LAK on r²SCAN geometries gives an O atom (neighbours Ga at 1.82 Å (which has 4 O), Zn at 1.94 Å (4 O), Zn at 2.00 Å (4 O), Zn at 2.27 Å (4 O); 2.47 Å from the defect) at interstitial H (charge 0; as H on metal; nearest metals Zn at 1.8 Å, Zn at 1.8 Å, Zn at 2.5 Å, Zn at 2.6 Å and Ga at 2.8 Å) in a-InGaZnO4 at a low density of 5.53 g/cm³ (remark: a learned potential made the glass; the structure isn't a minimum in HSE06; this form is never the stable one in HSE06) a s contribution to the local spin moment in the PAW sphere of 0.004 electrons and an on-site p spin magnetisation within the PAW radius of 0.102 electrons.